Simulation summary

According to r2SCAN+rVV10, La$_6$CuTe$_5$ (C2/m) has a volume of 32.9 Å³ per atom. According to r²SCAN, BaPdGa$_2$Ge (I4mm) has an absorption of a small sphere in water (400 to 700 nm) of 17 μm²/μm³ and an absorption of a small sphere in water (700 to 1350 nm) of 7.1 μm²/μm³.